1. rhombohedral MgZnO₂ [R3m, no. 160], (112̄0) slab, 9.7 Å thick: HSE06@PBE EA 3.39 eV
2. GaAlNP [P3m1], (11-20) surface, 8.7 Å film: DFT-r2SCAN EA 4.12 eV
3. rhombohedral NaLiNb₂O₆ [R3, no. 146]: DFT-HSE06 calculated largest spacing between adjacent energy levels near the Fermi level 4.617 eV, calculated energy gap between occupied and unoccupied states 4.617 eV
4. bcc Fe [Im-3m], (001) surface, 9.9 Å film: DFT-PBE (remark: doubtful) DOS near EF (about ±0.2 eV) 1.113 states/eV per atom, spin polarization around the Fermi energy -17.24 %
5. SiC [Amm2], under +3% of biaxial strain in the (001) plane (on the ordered crystal's own axes): revPBE calculated largest spacing between adjacent energy levels near the Fermi level 0.315 eV, calculated energy gap between occupied and unoccupied states 0.315 eV; vs measured: unstrained SiC (phase not stated): band gap = 2.3 eV (298 K, one of two polymorphs)
6. orthorhombic MnFe₂ [Fmmm, no. 69], (001) slab, 12.1 Å thick: DFT-PBE workfunction 4.82 eV
7. rock-salt CdTe [Fm3̄m, no. 225], (110) slab, 8.6 Å thick: DFT (LDA) (remark: doubtful: it includes the strain energy of another functional's geometry) γ_surf 0.46 J/m2
8. LiF, (001) slab, 22.0 Å thick: DFT-PBEsol calculated Eg (direct) 7.071 eV; vs measured: bulk LiF (Fm-3m): band gap = 13.7 eV (single crystal, optical absorption)